An In atom (bonded to 5 O at 2.08 to 2.20 Å) in amorphous In-Ga-Zn oxide (In:Ga:Zn = 2:3:1) (defect-free, quenched sample 1) was studied in HSE06 on r2SCAN geometries (remark: such values missed their lab check, which had only other elements; a learned potential made the glass), where its C_Q(¹¹⁵In) equals 162 MHz.
An In atom (bonded to 5 O; to 6 O without the defect; 3.35 Å from the defect) at interstitial H (charge +1; as a hydroxyl; nearest metals Ga at 2.5 Å, Zn at 2.5 Å, In at 3.0 Å, Ga at 3.4 Å and In at 3.4 Å) in non-crystalline In–Ga–Zn oxide with [In]:[Ga]:[Zn] = 1:4:1 was studied in HSE06 on r2SCAN geometries (remark: such values missed their lab check, which had only other elements; a learned potential made the glass), where its C_Q(¹¹⁵In) equals 359 MHz.
An In atom (bonded to 5 O; to 6 O without the defect; 2.19 Å from the defect) at an O vacancy (charge +2; the missing O was bonded to 2 In and 2 Zn; nearest metals Zn at 1.9 Å, In at 2.2 Å, In at 2.3 Å, Zn at 2.5 Å and In at 3.6 Å) in amorphous In-Ga-Zn oxide (In:Ga:Zn = 3:1:2) was studied in LAK on r2SCAN geometries (remark: such values missed their lab check, which had only other elements; a learned potential made the glass; the sign means little, as η is near 1), where its C_Q(¹¹⁵In) equals -311 MHz.
An In atom (bonded to 5 O at 2.07 to 2.31 Å) in amorphous In-Ga-O with In:Ga = 1:1 (sample 3, generated by quenching, no defect introduced) was studied in r²SCAN (remark: such values missed their lab check, which had only other elements; a learned potential made the glass; the sign means little, as η is near 1), where its C_Q(¹¹⁵In) equals 318 MHz and its quadrupolar asymmetry equals 0.94.
Within LAK on r2SCAN geometries, an In atom (bonded to 4 O and 1 H; to 5 O without the defect; 1.89 Å from the defect) at interstitial H (charge -1; as H on metal; nearest metals Zn at 1.7 Å, In at 1.9 Å, Zn at 2.7 Å, In at 2.9 Å and Ga at 3.3 Å) in amorphous-phase InGaZnO4 (remark: such values missed their lab check, which had only other elements; a learned potential made the glass; usually not the lowest form at this charge; includes a lasting rearrangement of the glass) is found to have a C_Q(¹¹⁵In) of 242 MHz.
Within LAK on r2SCAN geometries, an In atom (bonded to 5 O at 2.04 to 2.33 Å) in non-crystalline In–Ga–Zn oxide with [In]:[Ga]:[Zn] = 10:1:1 (sample 4, generated by quenching, no defect introduced) (remark: such values missed their lab check, which had only other elements; a learned potential made the glass) is found to have a C_Q(¹¹⁵In) of 172 MHz.
An In atom (bonded to 5 O; 3.93 Å from the defect) at interstitial H (charge +1; as a hydroxyl; nearest metals In at 2.4 Å, In at 2.4 Å, In at 2.8 Å, In at 2.9 Å and In at 3.3 Å) in amorphous-phase In2O3 was studied in r²SCAN (remark: such values missed their lab check, which had only other elements; a learned potential made the glass), where its C_Q(¹¹⁵In) equals 210 MHz and its quadrupolar asymmetry equals 0.26.
Within r2SCAN with semicore states, an In atom (bonded to 6 O at 2.11 to 2.35 Å) (the 2nd highest in coupling of 3 such) in non-crystalline In–Ga–Zn oxide with [In]:[Ga]:[Zn] = 5:1:3 (sample 1, generated by quenching, no defect introduced) (remark: such values missed their lab check, which had only other elements; a learned potential made the glass) is found to have a C_Q(¹¹⁵In) of 143 MHz.
An In atom (bonded to 4 O at 2.05 to 2.15 Å) in amorphous In-Ga-Zn oxide (In:Ga:Zn = 2:1:1) (defect-free, quenched sample 5) was studied in LAK on r2SCAN geometries (remark: such values missed their lab check, which had only other elements; a learned potential made the glass), where its C_Q(¹¹⁵In) equals 365 MHz.
Within HSE06 on r2SCAN geometries, an In atom (bonded to 6 O; to 5 O without the defect; 3.41 Å from the defect) at an O vacancy (charge 0; the missing O was bonded to 1 In, 1 Ga and 1 Zn; nearest metals Ga at 1.5 Å, Zn at 1.6 Å, In at 2.1 Å, In at 3.2 Å and In at 3.4 Å) in non-crystalline In–Ga–Zn oxide with [In]:[Ga]:[Zn] = 4:2:3 (remark: such values missed their lab check, which had only other elements; a learned potential made the glass) is found to have a C_Q(¹¹⁵In) of 246 MHz.
An In atom (bonded to 6 O at 2.17 to 2.24 Å) in amorphous In-Ga-Zn oxide (In:Ga:Zn = 1:3:6) (defect-free, quenched sample 1) was studied in HSE06 on r2SCAN geometries (remark: such values missed their lab check, which had only other elements; a learned potential made the glass), where its C_Q(¹¹⁵In) equals 86 MHz.
An In atom (bonded to 5 O and 1 H; to 6 O without the defect; 2.03 Å from the defect) at an O vacancy holding one H (charge -1; as H on metal; the missing O was bonded to 2 In and 1 Zn; nearest metals In at 1.9 Å, Zn at 2.1 Å, In at 2.2 Å, In at 3.2 Å and Zn at 3.6 Å) in amorphous In-Zn-O with In:Zn = 1:1 was studied in LAK on r2SCAN geometries (remark: such values missed their lab check, which had only other elements; a learned potential made the glass; the structure isn't a minimum in HSE06; it may ionize in a larger cell; metals trap two of the electrons, and in HSE06 such forms are almost never as stable as charge +1), where its C_Q(¹¹⁵In) equals 152 MHz.